DFT results

Calculations on cubic Ge(100) with an orthorhombic SiSe2(110) overlayer with r2SCAN+rVV10 with HSE06 band edges yield a valence offset (film less substrate) of -2.31 eV and a conduction offset (film less substrate) of -0.327 eV.
With r2SCAN+rVV10 with HSE06 band edges, we obtain for Fm-3m BaO(100) on Fm-3m Ba2MgWO6(100) a valence offset (film less substrate) of 0.811 eV and a conduction offset (film less substrate) of -0.251 eV.